Computed values

At the LDA level, Bi₂SSe₂ (R-3m) shows a mean atomic volume of 27 Å³/atom.
According to PBEsol+U, CaRhSi (P4/nmm) has a density of electronic states g(E) within roughly 0.2 eV on either side of the Fermi level of 0.476 states/eV per atom.
According to PBEsol, CsF₆Os (R-3) (+3% uniaxial deformation along [1-100]) has a lowest Γ-point phonon frequency excluding acoustic modes (imaginary reported as negative) of 36.89 cm^-1.
According to HSE06, ordered Sn₀.₅Ge₂.₅N₄ (F-43m) (biaxially strained by -1.6% in the (001) plane) has a theoretical band gap Eg of 3.2 eV.
At the PBEsol level, CdTe₆Zn₅ (P-4m2) shows a lowest Γ-point phonon frequency excluding acoustic modes (imaginary reported as negative) of 31.79 cm^-1, an isotropic average of the lattice thermal conductivity tensor at room temperature of 7.820 W/m·K, a κL perpendicular to c at room temperature of 8.802 W/m·K, a lattice thermal conductivity in the c direction at room temperature of 5.856 W/m·K and an isotropic average of the lattice thermal conductivity tensor at room temperature in the absence of isotopic disorder of 8.014 W/m·K.
At the WC level, L21 AlFe₂Ta (pressurized to 4 GPa) shows a theoretical smallest valence-to-conduction band gap at the same k-point of 0.329 eV.
According to HISS, ordered Hg₀.₅Zn₀.₅O (C222) has a theoretical band gap Eg of 1.0 eV.
According to LDA, AlCu₃ (I4/mmm) has a mean atomic volume of 12 Å³/atom.
At the r2SCAN+D3(BJ) level, O₄Sb₂Sr (C2/m) shows an effective mass of electrons of 0.98 m_e.
At the vdW-DF-cx level, AgCu₂SbTe₄ (I-42m) shows a theoretical band gap Eg of 0.0 eV.
According to PET-MAD-S 1.6 (machine-learned potential), AuCu₂S₄Sb (I-42m) has a mean atomic volume of 21 Å³/atom.
At the PBEsol level, CdZn3Te4 (R3m) (+4.5% uniaxial strain along [11-20]) shows a lowest Γ-point phonon frequency excluding acoustic modes (imaginary reported as negative) of 27.28 cm^-1.
At the r2SCAN level, MoTaTiW (P4mm) shows an in-plane ρλ product of 4.992 10⁻¹⁶ Ω m² and a ρλ along the c-axis of 5.243 10⁻¹⁶ Ω m².
According to r2SCAN, Ti4InGeN2 (P-6m2) has a room-temperature resistivity of 34 uOhm cm.
According to r2SCAN, AlCsSSe (Ama2) has a maximum phonon frequency at Γ (simulation cell) of 501.0 cm^-1 and an energy of mixing ΔE_mix (reference states: CsAlS₂ and CsAlSe₂, both in space group Ama2) of -7.752 meV/atom.
At the PET-OMat-S (machine-learned potential) level, In2GaNSb2 (P3m1) shows a lowest Γ-point phonon frequency excluding acoustic modes (imaginary reported as negative) of 29.23 cm^-1.
According to PBEsol, CsF₆KPb (P312) has a theoretical band gap Eg of 3.9 eV.
According to MN15-L, AlTi (Pmma) has a density of electronic states g(E) within roughly 0.2 eV on either side of the Fermi level of 0.865 states/eV per atom and an average vF of 2.386 10⁵ m/s.
According to r2SCAN, Cu₄LaY (F-43m) (fixed LaYRu₄ cell) has a density of electronic states g(E) within roughly 0.2 eV on either side of the Fermi level of 0.944 states/eV per atom, an intraband plasma frequency ωp (isotropic average) of 3.999 eV and a direction-averaged resistivity scaling figure of merit (ρ0λ) of 10.48 10⁻¹⁶ Ω m².
At the vdW-DF2 level, CaLi₄N₂ (I4₁/amd) shows a mh* (harmonic average over directions) of 3.086 m_e.
According to PET-OMAD-S+D3(BJ) (machine-learned potential), BiSbS2Br2 (P-1) has a mean atomic volume of 25 Å³/atom.
According to r2SCAN, MgS₂Se₄Zn₅ (Cm) (-1.5% axial strain along [001] at fixed cross-section) has a total (electronic + ionic) dielectric constant of 8.
According to r2SCAN, Mg3Hf2TiIr3Al3 (Imm2) (-0.75% biaxial strain in the (001) plane) has a largest Al–ligand distance in the first coordination shell of 3.245 Å and a perpendicular strain ε⊥ along the (001) normal of 0.976 %.
According to LDA, LaCu2In3 (P6/mmm) has a mean atomic volume of 20 Å³/atom.